Computed values

| Compound | Symmetry | System | Method | Remark | Result |
|---|---|---|---|---|---|
| loss of one CH₃CH(CH₂)CH₃ ligand from Al(CH₃CH(CH₂)CH₃)3Cl* to form Al(CH₃CH(CH₂)CH₃)2Cl* + CH₃CH(CH₂)CH₃* on the Al-terminated Ni₂Al₃(10-11) facet | - | - | RPBE//rev-vdW-DF2 | this method puts whole depositions too far uphill | reaction energy E_rxn, non-interacting separate adsorbates -0.64 eV |
| SiO₂(101) (α-cristobalite, single SiOH: 4.9 nm⁻²) | - | surface O atom (bonded to Si, and to Al of the adsorbate; 0.4 Å below the adsorbate-free surface's top heavy atom) beside the adsorbed product of the step O-AlEt2* → O-AlHEt* + CH2=CH2 (earlier: AlEt3 monomer binds at O-H and loses Et as C2H6), coverage 0.61 per nm² | HSE06 ΔSCF on r2SCAN+rVV10 geometries | its lab check passed, but had no case like this; the product may have lower forms | O 1s binding energy (referenced to the vacuum level of the adsorbate-free surface, calibrated to one measured line) 536.59 eV; ΔE_B(O 1s) relative to the substrate line -1.36 eV |
| bond-breaking step N₂O* → N₂* + oxygen adatom on ruthenium (0001) with a preadsorbed CO density of 9.8 nm⁻² | - | 1.02 nm² cell | harmonic transition-state theory on RPBE//rev-vdW-DF2 | - | log10 of the site-normalized backward rate constant in s⁻¹ at unit coverages, 300 °C -15.4; log10(reaction probability per collision from the gas) at 300 °C, site blocking by the layer ignored -12.8 |
| dimolybdenum carbide | Pbcn | vacancy-mediated Mg diffusion, on Mo's site, paired with a vacancy of Mo, axes a < c < b | r²SCAN | not checked against measurements; activation energies built on it missed their lab check | migration barrier within the (010) plane 2.79 eV; upper bound on the migration barrier for three-dimensional diffusion 2.95 eV; highest transition-state energy among the impurity hops, referenced to the ground-state impurity–vacancy complex 1.04 eV |
| Si-site vacancy in the interface region of SiO₂ on a 4H-SiC(11-20) substrate | - | 2.3 Å into the 4H-SiC from interface 1, at a site bonded to 4 C | HSE06 | one site in one model | M_tot (spin) for charge state -3 1 Bohr magnetons; smallest C-C interatomic distance across the vacant site (charge state -3) 3.26 Å; Hirshfeld spin on the main spin-bearing atom, C, q = -3 0.56 Bohr magnetons |
| C2H6 adsorbed on Al/Cu-terminated θ-CuAl2(101) | - | - | r2SCAN+rVV10//rev-vdW-DF2 | the same calculation in rev-vdW-DF2 missed its lab check on binding energies | ΔG of adsorption at 200 °C and a pressure of 10 Pa, harmonic adsorbate model 0.73 eV; ΔG of adsorption at 300 °C and a pressure of 10 Pa, harmonic adsorbate model 0.91 eV; ΔG of adsorption at 400 °C and a pressure of 10 Pa, harmonic adsorbate model 1.08 eV |
| monoclinic zirconia | P2₁/c | vacancy–Cl complex (VO–ClO), charge 0, spin 1/2, on the O site with 3 Zr at a mean 2.09 Å and the O site with 3 Zr at a mean 2.09 Å, about C1 symmetry, nucleus: O with 4 Zr at 2.11 to 2.29 Å, 2.11 Å from the atom with the most spin | r2SCAN on HSE06 geometries | in a test radical the isotropic part was over 25% off the all-electron value | isotropic ¹⁷O hyperfine constant A_iso -4.79 MHz; ¹⁷O anisotropic HFCC A_aniso (A∥ = A_iso + 2A_aniso) -6.60 MHz |
| an interstitial H2 molecule in amorphous In-Ga-Zn oxide (In:Ga:Zn = 1:4:1) | - | mean over sites beside voids | HSE06 + transition-state theory with r2SCAN prefactors | a learned potential made the glass; not checked against measurements | log10 rate of the lowest-barrier H₂ diffusion hop, in s⁻¹, charge state 0, T = 100 °C -2.5; log10 rate of the lowest-barrier H₂ diffusion hop, in s⁻¹, charge state 0, T = 250 °C 1.8; log10 rate of the lowest-barrier H₂ diffusion hop, in s⁻¹, charge state 0, T = 400 °C 4.2 |
| chlorine-passivated Si₀.₅Ge₀.₅(100)-2×1 surface (one Cl on each dimer atom) | - | surface Cl atom (bonded to Mg of the adsorbate; 0.5 Å above the adsorbate-free surface's top heavy atom) beside reacted MgCp2 (turned into C10H10ClMg (with Cl from the slab, on Cl and Si)), coverage 0.82 per nm² | PBEsol ΔSCF on r2SCAN+rVV10 geometries | its lab check passed, but had no case like this; one random arrangement of the alloy; other products may be lower | Cl 2p3/2 binding energy (referenced to the vacuum level of the adsorbate-free surface, calibrated to one measured line) 203.17 eV |
| gas-phase oxidative addition of CH₃CH₂I to RuH₂(PF₃)₃ to form RuH₂(C₂H₅)I(PF₃)₃ | - | - | ωB97M-V//ωB97X-D3(BJ) | this method missed its lab check on transition metals' reaction enthalpies; a species has a lower, rearranged form | Δ_rH(298 K) -52.7 kJ/mol; Δ_rG(100 °C, 1 bar) 23.1 kJ/mol; Δ_rG(200 °C, 1 bar) 44.1 kJ/mol; Δ_rG(300 °C, 1 bar) 65.0 kJ/mol; Δ_rG(400 °C, 1 bar) 85.8 kJ/mol |
| clean (110) surface of molybdenum | - | band of the umbrella of CH3 bonded to three Mo (one mode per cell) at the reacting site after the step AlMe3 → AlMe2* + Me*, 1.1 nm² cell | rev-vdW-DF2 | such values missed their lab check in r2SCAN+rVV10; the product may have lower forms | harmonic wavenumber 1215 1/cm |
| amorphous indium gallium zinc oxide with an atomic ratio of In:Ga:Zn = 3:2:1 | - | In atom (bonded to 4 O; to 5 O without the defect; 2.78 Å from the defect) at interstitial H (charge -1; as a hydroxyl; nearest metals Ga at 2.4 Å, In at 2.5 Å, In at 2.8 Å, In at 3.0 Å and In at 3.6 Å) | r²SCAN | such values missed their lab check, which had only other elements; a learned potential made the glass; it may ionize in a larger cell; metals trap two of the electrons, and in HSE06 such forms are almost never as stable as charge +1 | ¹¹⁵In C_Q -322 MHz; quadrupolar asymmetry parameter η_Q 0.76 |